Simulation summary

Q: What does PBE give for RuMo (R-3m)?
A: The heat of formation is 0.1 eV atom⁻¹.

Q: What does PET-OMat-S (machine-learned potential) give for NiNbSi2 (I-4m2)?
A: The heat of formation is -0.4 eV atom⁻¹.

Q: What does MACE-MPA-0 (machine-learned potential) give for TaWRu3Co3 (P4mm)?
A: The heat of formation is -0.1 eV atom⁻¹.

Q: What does PET-MAD-S 1.6 (machine-learned potential) give for GaAu (Pnma)?
A: The heat of formation is -0.2 eV atom⁻¹.

Task: estimate the r2SCAN result for SnAl2BaO6 (P4/mmm) (remark: doubtful: it includes the strain energy of another functional's geometry).
Answer: heat of formation -2.5 eV atom⁻¹

Q: What does PBEsol+D3(BJ) give for a sheet of In2TeSe (remark: doubtful: it includes the strain energy of another functional's geometry)?
A: The heat of formation is -0.2 eV atom⁻¹.

Task: estimate the PET-MAD-S 1.6 (machine-learned potential) result for HfTa4NbC6 (P3m1).
Answer: heat of formation -0.8 eV atom⁻¹

Q: What does rev-vdW-DF2 give for SnCdS2 (P4mm)?
A: The heat of formation is -0.4 eV atom⁻¹.

Q: What does PBE give for Pb2ZrTiO6 (PZT 50/50) (P4/mmm)?
A: The heat of formation is -2.3 eV atom⁻¹.

Q: What does PBE give for Hf2Se3Te (P-3m1) (remark: doubtful: it includes the strain energy of another functional's geometry)?
A: The heat of formation is -1.3 eV atom⁻¹.

Task: estimate the PBE result for RuVSi (F-43m).
Answer: heat of formation -0.3 eV atom⁻¹

Q: What does PBE give for Zr2ScKO6 (I-42m) (remark: doubtful: it includes the strain energy of another functional's geometry)?
A: The heat of formation is -3.0 eV atom⁻¹.

Task: estimate the LAK result for TiGa2SrO6 (R32).
Answer: heat of formation -2.5 eV atom⁻¹

Experimentally, BiI (C2/m) has a formation enthalpy of -13.33 kcal/mol (298 K).
Q: What does vdW-DF-cx give for β-bismuth monoiodide (started as C2/m (form 1)) (remark: doubtful: it includes the strain energy of another functional's geometry)?
A: The heat of formation is -0.5 eV atom⁻¹.

Measurements on CdGeAs2 (I-42d) find a formation enthalpy of -0.168 eV/atom.
Task: estimate the PBE+D3(BJ) result for chalcopyrite cadmium germanium arsenide (I-42d).
Answer: heat of formation 0.0 eV atom⁻¹

Task: estimate the r2SCAN result for Cu2AgPt (P2) (remark: doubtful: it includes the strain energy of another functional's geometry).
Answer: heat of formation 0.0 eV atom⁻¹